ωB97M-V//ωB97X-D3(BJ) run on gaseous VO(OEt)3, name: triethoxooxovanadium finished: V 3d AO contribution to the excess-electron MO (optimized anion) = 78 %, O 2p AO contribution to the excess-electron MO (optimized anion) = 14 %, fraction of the relaxed anion's excess-electron orbital outside the occupied free-atom shells = 5 %, excess-electron orbital RMS radius (optimised anion) = 1.2 angstrom